Computed values

DFT-PBEsol predicts that Ag₃AuAl₄O₈ (space group #44) has a hole mass (harmonic mean over directions) of 0.504 m_e and an energy of mixing from AgAlO2 and AuAlO2 in the P63/mmc structure of -7.188 meV/atom.